DFT results

CoAl(110) on top of graphite-structured C(0001) | r²SCAN+rVV10 | interfacial spacing d 3.67 Å
Nb(110) on top of Y<sub>2</sub>O<sub>3</sub>(110) | r²SCAN+rVV10 | interfacial spacing d 2.31 Å
CuAu(101) on top of polar orthorhombic hafnia-structured ZrO<sub>2</sub>(100) | r²SCAN+rVV10 | interfacial spacing d 1.98 Å
Sn(100) on ZrO2(101) (tetragonal zirconia structure) | r²SCAN+rVV10 | interfacial spacing d 2.36 Å
Rh(111) on MoB2(10−14) (rhombohedral MoB2 structure) | r²SCAN+rVV10 | interfacial spacing d 1.86 Å
Pd(111) on TiO2(001) (brookite structure) | r²SCAN+rVV10 | interfacial spacing d 2.05 Å
TiAl(101) on ZrO2(110) (polar orthorhombic hafnia structure) | r²SCAN+rVV10 | interfacial spacing d 1.09 Å
Rh(111) on N-ended Ta2N(−12−11) (ε-Fe2N structure) | r²SCAN+rVV10 | interfacial spacing d 1.46 Å
Sc(0001) on top of LaScO<sub>3</sub>(010) | r²SCAN+rVV10 | interfacial spacing d 1.19 Å
Pd(001) on top of Ta<sub>2</sub>O<sub>5</sub>(110) | r²SCAN+rVV10 | interfacial spacing d 1.96 Å
Zn(0001) on ZrO2(111) (baddeleyite structure) | r²SCAN+rVV10 | interfacial spacing d 2.10 Å
Cu(111) on top of La<sub>2</sub>O<sub>3</sub>(0001) | r²SCAN+rVV10 | interfacial spacing d 2.00 Å